{"formula": "hydrogenated amorphous SiCN with 39 atomic percent hydrogen (simulated as Si36N22C28H54)", "case": "reaction Si-N + H2S → Si-SH + H-N of one molecule with one Si-N bond, at one 1.75 Å bond picked as typical, with the attacked Si bonded to 1 N and 3 C, and the leaving N to 3 Si at angles of 119° and 143° to the bond", "xc": "rev-vdW-DF2 on r2SCAN+rVV10 geometries", "remark": "not checked against measurements; the glass is a bond-switching model", "insertion energy of the intact molecule from the gas phase to a site beside the bond in the empty glass [eV]": -0.19}
{"formula": "Si44N62H26 supercell representing amorphous SiN:H with 20 at% H", "case": "reaction Si-H + HBr → Si-Br + H2 of one molecule with one Si-H bond, at one 1.48 Å bond picked as typical, with the attacked Si bonded to 1 H and 3 N, and the leaving H to 1 Si", "xc": "rev-vdW-DF2 on r2SCAN+rVV10 geometries", "remark": "not checked against measurements; the glass is a bond-switching model", "insertion energy of the intact molecule from the gas phase to a site beside the bond in the empty glass [eV]": 0.44}